{"formula": "near-interface As dangling bond back-bonded to one Al, one Ga and one In in Al2O3/As-terminated In0.5Ga0.5As(001)", "case": "1.0 Å into the In0.5Ga0.5As from interface 2, the lower As-terminated (001) face of In0.5Ga0.5As against Al2O3, total charge 0, reaction: As• + H2O → As-OH + H", "xc": "RPBE", "remark": "one path at one site in one model; a route with other bond changes is lower; the released atom ends up bonded, not free; an end point may not be fully relaxed; more than one step, with one saddle converged; the path dips below its start; HSE06 and r2SCAN have different tops; not checked against measurements", "ΔE‡ (forward) [eV]": 1.62}
{"formula": "an O vacancy near the interface of SiO2 on Si0.75Ge0.25(110) strained to Si", "case": "0.1 Å into the Si0.75Ge0.25 from interface 1, total charge 0, reaction: Si-Si + H2 → Si-H + H-Si", "xc": "r²SCAN+rVV10", "remark": "one path at one site in one model; not checked against measurements", "ΔE‡ (forward) [eV]": 2.21, "Ea,rev [eV]": 2.41, "ΔE_rxn [eV]": -0.19}
{"formula": "V_O defect in the interface region of a-HfO2 on a-SiO2, interface model 2", "case": "2.6 Å into the amorphous HfO2 from interface 1, total charge 0, reaction: the O vacancy + H2 → 2 H on its cations", "xc": "HISS", "remark": "one path at one site in one model; not checked against measurements", "ΔE‡ (forward) [eV]": 0.66}
{"formula": "a Ge dangling bond (backed by two Si and one Ge) near the interface of SiO2 on relaxed Si0.5Ge0.5(001)", "case": "0.5 Å into the Si0.5Ge0.5 from interface 2, total charge 0, reaction: Ge• + HF → Ge-F + H", "xc": "HSE", "remark": "one path at one site in one model; the released atom ends up bonded, not free; not checked against measurements", "ΔE‡ (forward) [eV]": 1.16, "Ea,rev [eV]": 1.15, "ΔE_rxn [eV]": 0.01}
{"formula": "O vacancy near the HfO2/SiO2/Si0.75Ge0.25(001) interface (Si0.75Ge0.25 strained to Si)", "case": "0.3 Å into the Si0.75Ge0.25 from interface 1, the upper (001) face of Si0.75Ge0.25 against SiO2, total charge 0, reaction: Si-Si + H2O → Si-OH + H-Si", "xc": "HSE", "remark": "one path at one site in one model; the molecule starts bonded to another atom; not checked against measurements", "ΔE‡ (forward) [eV]": 3.30, "ΔE_rxn [eV]": 1.61}
{"formula": "dangling bond of Si3≡C• type near the SiO2 interface with both polar faces of 4H-SiC (model 3)", "case": "0.7 Å into the 4H-SiC from interface 2, the C face, (000-1), of 4H-SiC against SiO2, total charge 0, reaction: C-H → bare C + H in a nearby bond", "xc": "HISS", "remark": "one path at one site in one model; the bonds that change differ from those named; the same calculation in HSE06 missed its lab check", "ΔE‡ (forward) [eV]": 3.99, "Ea,rev [eV]": 0.45, "ΔE_rxn [eV]": 3.54}
{"formula": "O_3≡Si• defect near the SiO2/Si(001) interface (model 4)", "case": "3.3 Å into the amorphous SiO2 from interface 1, total charge 0, reaction: Si• + HF → Si-F + H", "xc": "r²SCAN+rVV10", "remark": "one path at one site in one model; the released atom ends up bonded, not free; the reactants have a lower arrangement; not checked against measurements", "ΔE‡ (forward) [eV]": 0.56}
{"formula": "oxygen vacancy (V_O) close to the interface between amorphous Al2O3 and amorphous SiO2", "case": "0.9 Å into the amorphous SiO2 from interface 1, total charge 0, reaction: Si-Si + HF → Si-F + H-Si", "xc": "RPBE", "remark": "one path at one site in one model; not checked against measurements", "ΔE‡ (forward) [eV]": 1.99, "Ea,rev [eV]": 1.69, "ΔE_rxn [eV]": 0.31}
{"formula": "a Ga dangling bond (backed by two As and one O) near the interface of Al2O3 on Ga-terminated GaAs(001)", "case": "0.8 Å into the GaAs from interface 1, the upper cation-terminated (001) face of GaAs against Al2O3, total charge 0, reaction: among the atoms of Ga• + HF, a step that breaks As-Ga, Al-O and F-H and forms Al-F", "xc": "HISS", "remark": "one path at one site in one model; a more direct path may be much lower; an end point may not be fully relaxed; not checked against measurements", "ΔE‡ (forward) [eV]": 0.05, "Ea,rev [eV]": 1.15}
{"formula": "regular oxygen atom near the interface of Si4O5N2 on silicon(001)", "case": "0.2 Å into the Si from interface 1, total charge +1, reaction: H in a bond of the channel → H on the interface's O", "xc": "HSE", "remark": "one path at one site in one model; an end point may not be fully relaxed; more than one step, with one saddle converged; the reactants have a lower arrangement; not checked against measurements", "ΔE‡ (forward) [eV]": 0.88}
{"formula": "O-vacancy defect near the interface between Al2SiO5 and GaN(0001)", "case": "0.8 Å into the amorphous Al2SiO5 from interface 1, the Ga face, (0001), of GaN against Al2SiO5, total charge 0, reaction: the O vacancy + H2 → 2 H on its cations", "xc": "HISS", "remark": "one path at one site in one model; the reactants have a lower arrangement; not checked against measurements", "ΔE‡ (forward) [eV]": 0.39, "ΔE_rxn [eV]": -0.90}
{"formula": "a Ge dangling bond (backed by two Ge and one Si) near the interface of SiO2 on relaxed Si0.25Ge0.75(001)", "case": "0.5 Å into the Si0.25Ge0.75 from interface 2, total charge -1, reaction: Ge-H + H in a bond of the channel → bare Ge + H2", "xc": "HSE", "remark": "one path at one site in one model; the bonds that change differ from those named; this method missed its lab check", "ΔE‡ (forward) [eV]": 1.13}